First-principles data

C1 N1 Nb1 V1 [R3m] was studied in GGA-PBEsol, where its average volume per atom equals 9.8 Å³/atom.

Au1 Ni3 [R-3m] (+1.5% shear strain between [1-100] and [11-20]) was studied in GGA-PBEsol, where its density of states N(E) averaged over approximately E_F ± 0.2 eV equals 1.503 states/eV per atom, its average band velocity magnitude at E_F equals 2.309 10⁵ m/s, its spin polarisation in the vicinity of the Fermi level equals -75.39 %, its maximum local spin moment equals 0.665 Bohr magnetons, its strain energy per atom equals 0.646 meV per atom and its shearing stress (τ) equals 1.118 GPa.

A two-dimensional crystal of indium monoselenide (InSe) (-1.5% biaxial strain in its plane) was studied in PBE+D3(BJ)+SOC, where its directionally averaged hole effective mass (harmonic mean) equals 5.811 m₀.

Mo1 S1 Se3 Ti1 [P3m1] was studied in GFN1-xTB (tight binding) (remark: doubtful: it relaxed to a cell whose proportions differ from the given one's by over 8%), where its average volume per atom equals 19.2 Å³/atom.

Within PBE+U, F6 Na1 Ni1 V1 [P4_2nm] is found to have a maximum local spin moment of 1.880 Bohr magnetons.

Within PET-MAD-S 1.6 (machine-learned potential), Ba1 Pt1 Sb1 [P-6m2] (remark: without LO-TO splitting) is found to have a top zone-centre optical mode of 176 cm^-1.

Within GGA-PBE, La1 Li1 O9 Sr1 Ti3 [P3m1] is found to have a lattice parameter a of 5.526 Å, a unit-cell parameter c of 6.864 Å, a theoretical density of 4.767 g/cm3 and an average nearest-neighbor distance of 1.998 Å.

Within PET-OMAD-S+D3(BJ) (machine-learned potential), Mo1 S3 Se1 W1 [P3m1] (-0.75% biaxial strain in the (0001) plane) is found to have a strain energy per atom of 1.862 meV per atom and a mean in-plane stress (negative in compression) of -2.335 GPa.

CdI2-type magnesium bromide [P-3m1] was studied in PBE+rVV10L, where its shear modulus (VRH average) equals 9.28 GPa, its E_Hill equals 23.50 GPa, its elastic tensor component C11 equals 56.45 GPa, its elastic tensor component C12 equals 15.70 GPa and its elastic tensor component C13 equals 5.02 GPa.

Within DFT-LDA, Cd8 Se3 Te5 [Pm] (-1.2% uniaxial strain along [010]) is found to have a strain energy per atom of 0.691 meV per atom and a longitudinal stress in uniaxial tension (+) or compression (−) of -0.541 GPa.

Within GGA-PBEsol, Pt2 Sc1 W1 [Amm2] is found to have a theoretical density of 15.86 g/cm3, an average nearest-neighbor distance of 2.673 Å, a lattice parameter a of 4.479 Å, a cell length b of 2.837 Å, a unit-cell parameter c of 10.20 Å and a mean distance between the tungsten site and the 9 closest atoms of 2.770 Å.

Cd5 Te6 Zn1 [P31m] (-1% biaxial strain in the (0001) plane) was studied in PET-MAD-S 1.6 (machine-learned potential), where its average volume per atom equals 33.6 Å³/atom.

HfZrO4 [Pban] (+2% biaxial strain in the (100) plane) was studied in GGA-PBE, where its d_max from Zr to its first coordination shell equals 2.077 Å and its (100) out-of-plane strain equals -0.800 %.

Na8 S3 Se1 [Pm-3m] was studied in AM05, where its ΔH_f equals -1.08 eV/atom.

A two-dimensional crystal of Pt1 Sn1 Te4 was studied in r²SCAN, where its ionisation energy equals 5.01 eV.

Within GGA-PBEsol, WTi3O8 [P2/m] (at 7.5 GPa) is found to have a density of states N(E) averaged over approximately E_F ± 0.4 eV of 0.383 states/eV per atom.

Within r²SCAN, a two-dimensional crystal of S3 Se1 Zr2 (+0.8% biaxial strain in its plane) is found to have an average nearest-neighbor distance of 2.571 Å, an out-of-plane distance between the outermost atoms of 3.221 Å, a shortest Se–neighbor distance in the first coordination shell of 2.678 Å and a d_max from Se to its first coordination shell of 2.760 Å.

I2 Li4 O1 [I4/mmm] was studied in GGA-PBEsol (remark: without LO-TO splitting), where its top zone-centre optical mode equals 568 cm^-1.

Cd2 Pb3 Se5 [C2/m] (-1% biaxial strain in the (001) plane) was studied in HSE06@PBE, where its theoretical minimum vertical band gap equals 1.481 eV.

Al1 Ge1 Sr1 [P-6m2] was studied in GGA-PBEsol, where its density of states N(E) averaged over approximately E_F ± 0.2 eV equals 0.408 states/eV per atom and its average band velocity magnitude at E_F equals 6.001 10⁵ m/s.

Within GGA-PBEsol, wurtzite boron phosphide is found to have an energy relative to zinc blende of 9.61 meV per atom.

Within GGA-PBE, O6 Sn1 Sr2 Ti1 [I4/m] (at 6 GPa) is found to have a volumetric strain of -3.576 %.

tin dioxide (SnO2) [P3_221] was studied in HSE03, where its theoretical minimum vertical band gap equals 3.153 eV. In experiments on SnO2 (P42/mnm), the band gap is 3.47 eV (298 K).

antimony selenide (Sb2Se3) [Pnma] (-2% biaxial strain in the (100) plane) was studied in PET-OMAD-S+D3(BJ) (machine-learned potential), where its strain energy per atom equals 5.793 meV per atom and its mean in-plane stress (negative in compression) equals -1.930 GPa.

Within r²SCAN+rVV10, Mo1 S1 Se3 V1 [P3m1] (at 3 GPa) is found to have a magnetic moment per atom of 0.16 Bohr magnetons per atom.

pentaniobium trisilicide (Nb5Si3) [P6_3/mcm] (-3% biaxial strain in the (11-20) plane) was studied in GGA-PBEsol, where its strain energy per atom equals 34.41 meV per atom and its mean in-plane stress (negative in compression) equals -11.47 GPa.

Ca1 F5 Ni1 [C2/c] was studied in r²SCAN, where its magnetic moment per atom equals 0.07 Bohr magnetons per atom.

germanium nitride (Ge3N4) [I-43d] was studied in MACE-MPA-0 (machine-learned potential), where its ΔH_f equals -0.03 eV/atom. Experiment gives Ge3N4 (phase not stated) a formation enthalpy of -63 kJ/mol.

N2 V1 W1 [Imm2] (-1% biaxial strain in the (010) plane) was studied in PET-OMAD-S (machine-learned potential), where its strain energy per atom equals 3.465 meV per atom and its mean in-plane stress (negative in compression) equals -6.229 GPa.

Within PBE+D3(BJ), Mo1 Nb1 S8 W2 [P3m1] (+1% biaxial strain in the (0001) plane) is found to have a theoretical bandgap of 0.00 eV.

Within vdW-DF-cx, HgZnSSe [R3m] is found to have a directionally averaged hole effective mass (harmonic mean) of 0.104 m₀.

Within r²SCAN+rVV10, Ga4 S1 Se3 [P3m1] (-1.5% biaxial strain in the (0001) plane) is found to have an electron effective mass of 0.50 m₀.